monoclinic chromium(V) fluoride (CrF5) (C2/c), neutral Cu interstitial, 36-atom simulation cell | DFT-r2SCAN (remark: doubtful: the moment doesn't fit the electron count, so bands are partly filled on this k-mesh) | net spin magnetization integrated over the cell: 10.2 Bohr magnetons | largest on-site spin moment: 1.550 Bohr magnetons
Ba2AuCu (Amm2) | DFT-PBEsol | bulk modulus: 27 GPa
TiAl3-type VPt3, As dopant on a Pt site (site 2 of 2), site fraction 1/24 | r2SCAN+D3(BJ) (remark: doubtful: it includes the strain energy of another functional's geometry) | ΔE_sub: 0.7 eV
V5Mn6Ge (Cmmm), (010) surface, 6.0 Å film | DFT-PBEsol (remark: doubtful) | near-Fermi-level density of states (DOS, window half-width ≈ 0.2 eV): 1.152 states/eV per atom | near-EF spin polarization: -33.15 % | largest on-site spin moment: 1.795 Bohr magnetons
Ti2MoAl, (110)-oriented film, approximately 14 Å thick, with W on the outermost Ti sites | DFT-PBEsol | mean nearest-neighbor separation: 2.639 Å | thickness between the outermost atoms: 12.05 Å | separation between a replacement atom and the closest atom in the rest of the thin film: 2.545 Å
FeGeO3 clinopyroxene (C2/c), (001) surface, 7.5 Å film | DFT-PBEsol | magnetization M: 0.8 μB/atom
Rh4NiZn (C2/m) | PET-OMat-S (machine-learned potential) (remark: without LO-TO splitting) | highest phonon wavenumber at q = 0 (without LO–TO splitting): 239 cm^-1
rhombohedral Pd4Ga3Ge (R3), Li dopant on a Ga site, site fraction 1/12 | DFT-HSE06 | near-Fermi-level density of states (DOS, window half-width ≈ 0.4 eV): 0.148 states/eV per atom